Simulation summary

r²SCAN gives the carbon-magnesium pair (C_i–Mg_Si) in 4H-SiC (polytype 4H, defect charge 0, positions: Si (4-fold C coordination, 1.88-1.89 Å) and C (4-fold Si coordination, 1.88-1.90 Å)) (remark: such values missed their lab check) an initial-state C 1s BE shift vs. pristine bulk (one atom, 3.8 Å from defect center) of 0.37 eV, an initial-state Si 2p core-level binding-energy shift relative to the perfect crystal, averaged over 2 atoms 3.9 Å from the defect center of -0.24 eV and an initial-state C 1s BE shift vs. pristine bulk (one atom, 3.9 Å from defect center) of 0.32 eV. RPBE ΔSCF on r2SCAN+rVV10 geometries gives an O atom (bonded to H, and to 2 Al and Ni of the surface) of intact adsorbed OH on bare, unpassivated (110) NiAl (coverage 1.08 × 10¹⁴ cm⁻²) (remark: not checked against measurements) an O 1s BE shift from O with 2 bonded H neighbors in H2O vapor (WF of the adsorbate-free surface added) of -3.01 eV. DD-PBE0 on HSE06 geometries predicts that the phosphorus-nitrogen pair (P_Si–N_O) in low quartz (SiO2) (charge +1, spin 1/2, about C1 symmetry, nucleus: Si with 3 O at 1.60 Å and 1 N at 1.75 Å, 1.75 Å from the atom with the most spin) (remark: the isotropic part lacks core polarization) has an A_iso(²⁹Si) of 35.9 MHz and an anisotropic ²⁹Si hyperfine constant b (A∥ = a + 2b) of -0.24 MHz. r2SCAN+rVV10 gives HfCl4 on an a-Ta2O5 surface with an OH density of 4.7 nm⁻² (coverage 0.79 × 10¹⁴ cm⁻², molecular state) (remark: not checked against measurements; distant slab atoms move, so it may depend on the cell's size; one small patch, and a learned potential made the glass; the surface is metastable, as it has a lower form) an energy of adsorption, negative when adsorption is favorable of -2.21 eV. TASK on r2SCAN+rVV10 geometries predicts that a tetragonal BaTiO3(001) film (space group P4mm) between two short-circuited SrO-terminated SrIrO3(001) electrodes (thickness 17 cation planes, terminated by TiO2, SrIrO3 in the cubic perovskite structure strained to match the ferroelectric, abrupt junctions, single-domain state) (remark: the same calculation in r2SCAN+rVV10 missed its lab check; includes any change in the interface's bonding) has a change in electron Schottky barrier height on polarization reversal (P away from minus toward the electrode) of 0.70 eV. PBEsol + Boltzmann transport gives Cu-terminated θ-CuAl2(001) with a flat, clean surface (minimal surface repeat unit) (remark: the same calculation in r2SCAN missed its lab check on pure metals) a diffusivity of surface scattering, 1 - p (0 if perfectly specular) of 0.208, a surface-scattering contribution to the resistivity–thickness product per surface, thick-film limit of 3.95 μΩ cm nm, a 1 - p, unrelaxed (0 for a specular surface) of 0.205 and a thickness-normalised excess resistivity Δρ·d for one surface of a thick film, 100% diffuse scattering of 18.98 μΩ cm nm. HSE06 predicts that the vacancy-yttrium pair (V_Al–Y_Al) in wurtzite AlN (P63mc) (total magnetic moment 2 μB for q = +1 and 3 μB for q = 0, metastable configuration at q = +1) (remark: the same atoms are lower as another defect; may be a broken-symmetry spin state; the spin is unsure) has a (+/0) defect level above the top of the valence band of 0.84 eV and a (+/0) defect level below the bottom of the conduction band of 4.75 eV. rev-vdW-DF2 predicts that ZrCp(NMe2)3 adsorbed on bare Ru(0001) (coverage 0.99 per nm², intact) has a minimum N-Ru distance between adsorbate N and surface Ru of 2.20 Å. G₀W₀@r2SCAN + r2SCAN+rVV10 relaxation energies gives antimony at the cadmium position (Sb_Cd) in cadmoselite (CdSe) (remark: spin-orbit coupling matters here, and is left out; a charge may not be stable; not converged with the cell's size; not checked against measurements) a (2+/+) defect level above the top of the valence band of 0.32 eV. harmonic transition-state theory on RPBE//rev-vdW-DF2 gives dissociation of adsorbed cyclo[CCCH2CHCHCHCH2CH] into cyclo[CCCH2CHCHCCH2CH]* and H* on Rh(211) a base-10 logarithm of the forward reaction rate constant in s⁻¹ at 200 °C of 0.1, a base-10 logarithm of the forward reaction rate constant in s⁻¹ at 300 °C of 2.3, a base-10 logarithm of the forward reaction rate constant in s⁻¹ at 400 °C of 3.9 and a log10 of the reverse rate constant in s⁻¹ at 300 °C, per site at unit coverages of 7.2. PBEsol on r2SCAN+rVV10 geometries predicts that a suspended 4-cation-layer-thick TiO2 membrane cut parallel to the (101) plane of anatase (I41/amd) (2×1 supercell, 2 HCl adsorbed on each surface per 39 Å² cell) (remark: not checked against measurements) has a surface energy σ (mean of both faces, relative to the crystal and free HCl at 0 K) of -0.27 J m-2 and a [E(slab + n HCl) − E(bare slab) − n E(HCl)]/n of -1.032 eV. optB88-vdW//rev-vdW-DF2 gives the elementary step cyclo[CH2CH2CH2CH2CH2]* → cyclo[CH2CH2CH2CH2CH]* + H* on the Co/Si-terminated CoSi(100) surface (remark: not checked against measurements) a reaction energy with each species adsorbed separately of 0.18 eV. CCSD(T)//ωB97X-D3(BJ) predicts that dissociative electron ionisation of an isolated Fe(OH)2 molecule into Fe(OH)⁺, neutral OH and 2 outgoing electrons (remark: not checked against measurements) has a reaction threshold energy from thermochemistry at 0 K of 12.29 eV. r2SCAN-D4//PBE0-D3(BJ) gives the gas-phase reaction InF3(PH3) → InF3 + PH3 (remark: this method missed its lab check) a BDE at 298 K of 85.3 kJ mol⁻¹. LDA gives Y-substituted wurtzite AlN (8.33% cation-site substitution) ((0001) growth plane, 0% biaxial strain, disorder represented by a single quasi-random Al44Y4N48 supercell) (remark: not checked against measurements) a longitudinal sound velocity v33^D of 9.91 km s⁻¹. r²SCAN predicts that an O atom (neighbours Ga at 1.80 Å (which has 4 O), Ga at 1.92 Å (4 O), In at 2.24 Å (4 O); 1.96 Å from the defect) at an O vacancy (charge +1; the missing O was bonded to 1 In and 2 Ga; nearest metals In at 1.7 Å, Ga at 1.8 Å, Ga at 2.3 Å, Ga at 3.2 Å and Ga at 3.6 Å) in underdense amorphous InGaZnO4 of density 4.75 g/cm³ (remark: a learned potential made the glass; this form is never the stable one in HSE06) has a s-orbital spin population in the atom's PAW sphere of 0.006 electrons and a p-electron spin moment of the atom within its PAW sphere of 0.040 electrons. r2SCAN-D4/SMD//B3LYP-D4 with no outer waters gives the aqueous conversion of [Fe(HCO3)(OH)(H2O)4]⁺ (octahedral, sextet, ligand bound by 1 O, protonated at O) to [Fe(HCO3)(OH)(H2O)3]⁺ (octahedral, sextet, ligand bound by 2 O, protonated at O) (balanced by liquid water; ligand, in any protonation state: carbonate) (remark: not checked against measurements) a standard Gibbs energy difference (products − reactants) at 25 °C of 6.9 kJ mol⁻¹. r²SCAN predicts that polar orthorhombic (Pca21) ZrO2 with Fe on 6.25% of the cation sites and compensating vacancies on 1.56% of the O sites (stress-free, one quasi-random Zr30Fe2O63 cell, single domain, axis 1 the long one and 3 along the polarization as counted from fluorite) (remark: not checked against measurements) has an e33 of -1.18 C/m2, an e31 of -1.80 C/m2, an e32 of -1.83 C/m2, an e15 of -0.26 C/m2 and an e24 of 0.82 C/m2. DD-r2SCAN gives the indium-boron pair (In_Si–B_Si) in diamond cubic Si (Fd-3m) (ground-state configuration in each charge state) (remark: the spin is unsure) a relaxation volume in charge state 0 of -3.6 Å³, a slope of the defect formation energy versus biaxial strain in the (001) plane (tensile positive) for charge state 0 of 28 meV/%, a lowest slope of formation energy vs. tensile strain among defect orientations, uniaxial stress along [110], charge 0 of -23 meV/% and a strain derivative of the defect formation energy for uniaxial stress along [110] (tensile strain positive), charge state 0, maximum over defect orientations of 49 meV/%. r2SCAN+rVV10//rev-vdW-DF2 gives surface-bound SiH3Br on (10-11)-oriented hexagonal MoSi2 with silicon termination (remark: the same calculation in rev-vdW-DF2 missed its lab check) an Ead (negative = bound) of -0.39 eV and a reaction energy to form it from the gases SiH4, HBr and H2 of -1.17 eV. LDA gives (Gd,Ce):HfO2, tetragonal P42/nmc, 6.25% Gd plus 3.12% Ce cation-site substitution with compensating vacancies on 1.56% of O sites (fully relaxed, single Hf29Gd2CeO63 SQS) (remark: the same calculation in r2SCAN+rVV10 missed its lab check; the cell is held, and may deform if free; linear only in small fields) a mean static relative permittivity at constant strain of 38.1, a minimum principal value of the static relative permittivity tensor at fixed strain of 23.0, an intermediate principal value of the clamped static dielectric tensor of 38.4 and a highest principal static k value at fixed strain of 52.9. optB86b-vdW on r2SCAN geometries gives vacancy-mediated ruthenium diffusion in IrO2 (P42/mnm) (Ir sublattice, paired with V_Ir, rich limits at the elemental references or the onset of spontaneous vacancy formation, other compounds not considered) (remark: the same calculation in r2SCAN missed its lab check; a lower path may be missing; diffusion in real samples may be far faster) an activation energy of diffusion with equilibrium vacancies, Ir-rich of 7.42 eV and an activation energy of diffusion with equilibrium vacancies, O-rich of 4.58 eV. LAK + Boltzmann transport with a constant mean free path predicts that Sc3NiSi3 (C2/m) (r²SCAN geometry, b < a < c setting) (remark: the same calculation in r2SCAN missed its lab check) has an apparent carrier concentration from the magnitude of the mean Hall coefficient at 295 K of 1.58 ×10²² cm⁻³ and a carrier Hall mobility normalised to a mean free path of 1 nm at 295 K of 1.61 cm²/(V s). scalar-relativistic ωB97M-V gives the isolated neutral Re–Re diatomic system (lowest state found, E(AB) − E(A) − E(B)) (remark: not checked against measurements) an interatomic potential energy U(r) at r = 0.45 Å of 7417.9 eV, an interatomic potential energy U(r) at r = 0.5 Å of 5214.9 eV, an interatomic potential energy U(r) at r = 0.6 Å of 2629.5 eV, an interatomic potential energy U(r) at r = 0.7 Å of 1424.6 eV, an interatomic potential energy U(r) at r = 0.8 Å of 806.6 eV and an interatomic potential energy U(r) at r = 0.9 Å of 468.6 eV. r2SCAN+rVV10 predicts that SrTiO3 crystallized in a perovskite lattice ((111)-oriented film, in-plane lattice parameters fixed to those of SrMoO3, space group Cc (No. 9)) (remark: not checked against measurements; functionals give different space groups) has an effective coordination number (ECoN) of Ti of 5.7, a largest deviation of Ti from its ideal lattice site of 0.13 Å and a largest deviation of O from its ideal lattice site of 0.13 Å. transition-state theory on r2SCAN+rVV10 predicts that HfI4 adsorbed on a full inhibitor layer of aniline (bound by aniline + OH* → C6H6N* + H2O; 4.2 per nm²) on a-HfO2 slab with 6.7 surface OH per nm² (1.19 nm² slab cell, gas phase at 10 Pa) (remark: not checked against measurements; one patch of a glass that a learned potential made; with estimated vibrations) has a log10(θ) at adsorption-desorption equilibrium for the intact molecule, 250 °C, reactions ignored of -9.3. scalar-relativistic CCSD(T) predicts that an isolated pair of neutral B and Rb atoms (lowest electronic state found, relative to the separate atoms) (remark: not checked against measurements) has an interatomic potential energy U(r) at r = 1.5 Å of 6.742 eV, an interatomic potential energy U(r) at r = 1.6 Å of 4.837 eV, an interatomic potential energy U(r) at r = 1.8 Å of 2.379 eV, an interatomic potential energy U(r) at r = 2 Å of 0.908 eV, an interatomic potential energy U(r) at r = 2.2 Å of 0.046 eV and an interatomic potential energy U(r) at r = 2.4 Å of -0.394 eV. rev-vdW-DF2//r2SCAN+rVV10 predicts that the reaction AlCl2* + F* → Al vacancy + AlFCl2(g) at a top Al atom (originally bonded to 5 F) on α-AlF3(01-12) at the pentacoordinated surface site (cell area 1.92 nm²) (remark: not checked against measurements; a state may be metastable) has a desorption energy (E_des) of the etch product of 3.73 eV. CCSD(T)//PBE0-D3(BJ) predicts that the gas-phase reaction PH2(NCO) → PH + HNCO (remark: not checked against measurements; the products need a change of spin) has a single-step enthalpy barrier at 298 K of 269.0 kJ mol⁻¹. a collision-limit estimate on r2SCAN-D4//PBE0-D3(BJ) with Lindemann falloff predicts that the gas-phase reaction CH3OH → CH3 + OH (remark: not checked against measurements) has a log10 of the upper-bound first-order rate constant (s⁻¹) at 300 °C under 100 Pa of N2 of -17.9. ωB97M-V//ωB97X-D3(BJ) predicts that the gas-phase DEA reaction e⁻ + TaI → Ta + I⁻ (remark: not checked against measurements; includes a large, rough spin-orbit shift; a ground state's spin is unsure; an atom's spin-orbit lowering may be too small) has a reaction threshold energy from thermochemistry at 0 K of -0.75 eV. r²SCAN gives an O atom (bonded to 1 In, 1 Ga and 1 Zn at 1.84 to 2.09 Å) in amorphous indium gallium zinc oxide with an atomic ratio of In:Ga:Zn = 4:2:3 (quenched sample no. 1, free of defects) (remark: such values missed their lab check; a learned potential made the glass) an electric quadrupole coupling constant C_Q of the O-17 nucleus of 4.24 MHz and a η (EFG) of 0.41.